Crystal, Space group, System, Functional, Remark, Isotropic hyperfine parameter A_iso of ¹⁴N [MHz], Axial part b of the ¹⁴N hyperfine interaction (A∥ = a_iso + 2b) [MHz], ¹⁴N nuclear quadrupole coupling constant [MHz], N↑ − N↓ in the atom's Voronoi cell [electrons]
wurtzite AlN, P63mc, "Ge on Al's site next to Hf on Al's site, charge +1, spin 1/2, about C1 symmetry, nucleus: N with 3 Al at 1.89 to 1.92 Å and 1 Ge at 1.91 Å, 1.91 Å from the atom with the most spin", DD-PBE0 on HSE06 geometries, this charge is never the stable one, 45.8, 4.61, 1.78, 0.102